DFT results

tetragonal Al2NiPt [I-4m2, no. 119] / r2SCAN+rVV10 / DOS within ~0.2 eV of EF: 0.229 states/eV per atom / Fermi velocity averaged over the Fermi surface: 8.047 10⁵ m/s / intraband plasma frequency ωp (isotropic average): 5.666 eV / intraband plasma frequency ωp (E ∥ ab): 6.254 eV / c-axis unscreened plasma energy: 4.252 eV / (ρλ)_avg over directions: 13.45 10⁻¹⁶ Ω m²
rhombohedral BaSrTe2 [R-3m, no. 166], +1.5% uniaxial strain along [11-20] / PBEsol+D3 / lowest ω_opt(Γ) (< 0 if imaginary): 83.60 cm-1
trigonal BaGa2LaZn2 [P-3m1, no. 164] / DFT-HSE06 / DOS within ~0.2 eV of EF: 0.312 states/eV per atom / G_Hill: 29.84 GPa / Young's modulus (Voigt–Reuss–Hill average): 73.16 GPa / second-order elastic constant C11: 111.5 GPa / second-order elastic constant C12: 14.36 GPa / second-order elastic constant C13: 23.20 GPa
TaCuCo4 [F-43m] / PET-OMat-S (machine-learned potential) / formation energy from the elements: -0.08 eV per atom